Simulation summary

crystal	symmetry	functional	remark	bulk modulus B [GPa]
PbMg₃TeSSe₂	Cm	MACE-MPA-0 (machine-learned potential)	-	33
CsAgCdO2	C2/m	MACE-MPA-0 (machine-learned potential)	-	24
NbW₃Si₈	Pmmm	MACE-MPA-0 (machine-learned potential)	-	275
BeMg₃Te₄	Cm	PET-OMAD-S (machine-learned potential)	-	39
AgIrS₂	P3̄m1	DFT (PBEsol)	-	119
TiPdS₂	R3̄m	DFT (PBEsol)	-	95
AlY₂Sc	P4/mmm	hybrid DFT (HSE06)	-	53
CsKSbF6	P3m1	DFT (r2SCAN)	-	26
CdGa₂SiAs₄	I4̄2m	MACE-MPA-0 (machine-learned potential)	-	63
MgMnCo2	P4/mmm	hybrid DFT (HSE06)	doubtful: it relaxed to a cell whose proportions differ from the given one's by over 8%	67
InAl3NSb3	R3m	PET-OMat-S (machine-learned potential)	doubtful: the cell is unstable against strain in DFT	55
AgInSeTe	R3m	PET-OMat-S (machine-learned potential)	-	34